Q: What does r2SCAN give for AlN: AlN with 1 C and 2 O added, and 2 N removed, in charge state −2, structure 2c7d47?
A: The energy referenced to the starting point is -0.62 eV.

Q: What does PBEsol give for Si: silicon with 1 Li and 1 H added, and 1 Si removed, in charge state −2, structure 9c0424?
A: The energy referenced to the starting point is -0.68 eV.

Task: estimate the r2SCAN result for Ru: the Ru(0001) surface with 1 C and 3 O added, structure 2096e6.
Answer: energy referenced to the starting point -0.77 eV

Q: What does PBEsol give for HfO2: monoclinic HfO2 with 1 C and 1 F added, and 3 O removed, in charge state −1, structure 7f0ef7?
A: The energy referenced to the starting point is -0.76 eV.

Task: estimate the PBEsol result for Al2O3: the α-Al2O3(0001) surface with 2 Cl and 2 H added, structure 9a2cb5.
Answer: energy referenced to the starting point -1.42 eV

Task: estimate the PBEsol result for SiC: 4H-SiC with 3 Cl and 1 Si added, in charge state +2, structure 4f125a.
Answer: energy referenced to the starting point 3.03 eV

Task: estimate the PBEsol result for GaN: GaN with 1 C and 1 Mg added, and 2 Ga and 1 N removed, in charge state −2, structure fcbf76.
Answer: energy referenced to the starting point -0.40 eV